Computed values

crystal & space group & theory & low-frequency dielectric constant \\
\hline
AlGaSSe$_{2}$TeZn & P1 & DFT-PBEsol & 10.4 \\